Computed values

hydroxylated anatase TiO2(001), with 4.7 terminal OH per nm², surface O atom (bonded to O and 3 Ti; 2.0 Å below the adsorbate-free surface's top heavy atom) beside reacted XeF2 (split into Xe (with no bond to the surface) and 2 × F (on Ti)), coverage 0.78 per nm²
functional: r2SCAN+rVV10
remark: the real surface's full reconstruction is left out; other products may be lower
oxygen–oxygen bond length: 1.44 Å
smallest bond length d(O–Ti): 2.10 Å
maximum bond distance r_max(O–Ti): 2.17 Å

cubic Y2O3 (Ia-3), Zr on Y's site next to interstitial O, charge +1, C1 symmetry
functional: PBEsol at r2SCAN's lattice
bond length r(O–O) in the defect center: 1.467 Å

bixbyite indium oxide, oxygen-oxygen pair (O_i–O_i), q = -2, point group C1
functional: RPBE at r2SCAN's lattice
d_min(O–O) at the defect (cell of 80 lattice sites, single k-point): 1.511 Å
mean O–In distance (4 In neighbours) at the defect O nearest In, 80-site cell, 1 k-point: 2.153 Å

NH2/H-terminated GaN(10-10) (one NH2 on each top-layer Ga, one H on each top-layer N), O atom (in O2; bonded to O, and to Ga of the surface; accepting an H bond from N) of reacted O3 (split into H2NO (with NH2 from the slab, with no bond to the surface) and O2 (on Ga)), coverage = 1.01/nm2
functional: r2SCAN+rVV10
remark: other products may be lower
oxygen–oxygen bond length: 1.38 Å
interatomic distance of the O-Ga bond (adsorbate to substrate): 1.88 Å
acceptor···H separation in the H bond accepted from N–H: 2.20 Å
height h above the top non-H atom of the adsorbate-free slab: -0.1 Å